DFT results

We ran r2SCAN meta-GGA on Y2CoRu3P4 [C222] and found that its mean interatomic distance between ruthenium and its 4 nearest neighbouring atoms is 2.327 angstrom.
When ordered MgVI₁.₅Br₂.₅ [Cm, monoclinic] is calculated with PET-OMat-S+D3(BJ) (machine-learned potential) (remark: not the ground state), the bulk modulus is 21 GPa.